Simulation summary

gaseous Ru(Me-amd)2(CO), name: carbonylbis(N,N'-dimethylacetamidinato)ruthenium
functional: ωB97M-V//ωB97X-D3(BJ)
remark: not checked against measurements
vertical ionization energy: 6.73 eV
first adiabatic ionization energy: 6.44 eV
adiabatic electron affinity (anion optimises to a rearranged structure): 0.85 eV
vertical electron detachment energy of the rearranged anion: 2.22 eV

the first transition state in the aqueous cleavage of the In-P bond of In(OH)2(H2O)-PH2 (a cluster model of InP) by HF, 3 further explicit waters, etchant at 1 mol/L, a path on which the metal first binds the new group; at this point: H transfer
functional: ωB97M-V/SMD//B3LYP-D4
In-P WBO (bond to leaving group): 0.70
IAO charge on the central In atom: 1.44 e
IAO atomic charge on the departing P atom: -0.02 e

bare bixbyite In2O3(111) surface, reaction In* + NbF5(g) → [1 Nb in In's place, with 2 F adsorbed]* + InF3(g) at a top In atom (originally bonded to 5 O), 1.78 nm² cell
functional: r²SCAN+rVV10
remark: not checked against measurements
energy of reaction for the conversion: 0.38 eV

Re2Sc5C7 (Cmmm), r2SCAN structure, axes c < a < b
functional: PBEsol + Boltzmann transport with a constant mean free path
remark: the same calculation in r2SCAN missed its lab check; a component's sign depends on the scattering that is assumed; so anisotropic that a polycrystal's value can lie far from the mean
low-field Hall coefficient R_0 for H ∥ a at T = 295 K: 7.60 ×10⁻¹⁰ m³/C
ordinary R_H (B ∥ b, B → 0, 295 K): -1.40 ×10⁻¹⁰ m³/C
ordinary part of the weak-field Hall coefficient at 295 K for H//c (R_H < 0 if electron-like): 14.7 ×10⁻¹⁰ m³/C
low-field ordinary Hall constant at 295 K, averaged over field directions (positive if hole-like): 6.96 ×10⁻¹⁰ m³/C

HfO2:Ce (Pca2₁, Ce on 6.25% of cation sites), (111) film at 0% biaxial strain, one quasi-random Hf30Ce2O64 cell, uniform polarization reversal with the polar and spacer layers swapping roles
functional: PBEsol
remark: the same calculation in r2SCAN+rVV10 missed its lab check; another path to the same state is lower; real films switch at far lower fields
forward intrinsic coercive field (maximum-slope estimate from the switching path): 14.8 MV/cm
intrinsic coercive field from the maximum slope of the switching path, backward: 14.9 MV/cm

S at the Σ17 (410)[001] symmetric tilt grain boundary in fcc Cu, one solute atom per 0.79 nm²
functional: r²SCAN
remark: only its sign was checked against measurements
Rice-Wang change in work of separation per solute atom, solute left in its as-cleaved position (negative if embrittling): -1.67 eV
solute-induced change in work of separation, without solute migration to a more stable surface site: -0.34 J/m²

m-HfO2, Si_Hf-Sr_Hf complex, charge -2, C1 symmetry, atom: the defect's Si, with 4 O as neighbours
functional: r²SCAN
largest wavenumber from the one-atom partial Hessian (rest of the lattice frozen): 637 cm^-1
single-atom vibrational frequency along the axis of intermediate stiffness with all other atoms frozen: 611 cm^-1
lowest principal Einstein frequency of the atom with the rest of the lattice held fixed: 557 cm^-1

gaseous SiO2⁻, doublet, anion of: silicon dioxide
functional: ωB97X-D3(BJ)
Hirshfeld charge q(Si): 0.15 e
Hirshfeld charge q(O) per atom: -0.58 e
Hirshfeld atomic spin population of silicon: 0.68
Hirshfeld ρ_s per O atom: 0.16

isolated system of one neutral yttrium atom and one neutral xenon atom, lowest electronic state found, relative to the separate atoms
functional: scalar-relativistic LDA
remark: not checked against measurements
potential energy of interaction with the atoms 2.4 Å apart: 1.659 eV
potential energy of interaction with the atoms 2.6 Å apart: 0.659 eV
potential energy of interaction with the atoms 2.8 Å apart: 0.208 eV
potential energy of interaction with the atoms 3 Å apart: 0.013 eV
potential energy of interaction with the atoms 3.25 Å apart: -0.078 eV
potential energy of interaction with the atoms 3.5 Å apart: -0.105 eV

V_O near the a-Al2O3/a-InGa3Zn2O8 interface, 5.1 Å into the amorphous Al2O3 from interface 2, total charge 0, reaction: the O vacancy + H2 → 2 H on its cations
functional: RPBE
remark: one path at one site in one model; not checked against measurements
E_TS − E_FS: 1.38 eV

single Cu adatom on monolayer MoS2 under 3% of biaxial tension
functional: transition-state theory on rev-vdW-DF2 with r²SCAN+rVV10's prefactor
remark: the same calculation in r2SCAN+rVV10 missed its lab check on barriers
surface-diffusion hop rate per path, lowest-barrier direction, 25 °C: 6.5e+07 s⁻¹
surface-diffusion hop rate per path, lowest-barrier direction, 100 °C: 5.8e+08 s⁻¹
surface-diffusion hop rate per path, lowest-barrier direction, 250 °C: 7.2e+09 s⁻¹
surface-diffusion hop rate per path, lowest-barrier direction, 400 °C: 2.9e+10 s⁻¹

a regular Al-O bond near the interface of Al2O3 on As-terminated In0.5Ga0.5As(001), 1.0 Å into the amorphous Al2O3 from interface 1, the upper As-terminated (001) face of In0.5Ga0.5As against Al2O3, total charge 0, reaction: Al-O + HF → Al-F + H-O
functional: HISS
remark: one path at one site in one model; the bonds that change differ from those named; not checked against measurements
E_TS − E_IS: 1.16 eV
E_TS − E_FS: 0.85 eV
energy change of the reaction (products minus reactants): 0.31 eV

Pt adatom on a free-standing 1T-PtS2 monolayer containing a single top-layer S vacancy, where it lands from above
functional: r²SCAN+rVV10
remark: this method missed its lab check
out-of-plane position relative to the sheet centre plane: 1.47 Å

gas-phase EI fragmentation HfCl2(OH)2 + e⁻ → [HfCl(OH)2]⁺ + Cl + 2e⁻
functional: PBE0-D3(BJ)//ωB97X-D3(BJ)
remark: not checked against measurements
thermochemical threshold E_th(0 K): 12.14 eV

amorphous In-Ga-Zn oxide (In:Ga:Zn = 2:1:3), O atom (bonded to 1 In and 3 Zn at 1.87 to 2.31 Å), defect-free, quenched sample 1
functional: r²SCAN
remark: such values missed their lab check; a learned potential made the glass
nuclear quadrupole coupling constant C_Q of ¹⁷O: 2.28 MHz
quadrupole asymmetry parameter η: 0.58

gas-phase reaction C6H5NH2 + SiCl(OSiH3)3 → HCl + Si(OSiH3)3(NHC6H5), second reactant: a molecular model of a chloride; surface modeled: silica
functional: PBE0-D3(BJ)//ωB97X-D3(BJ)
remark: not checked against measurements
enthalpy of the singlet transition state for step 1 of 2 relative to the separated reactants at 298 K: 34.6 kJ/mol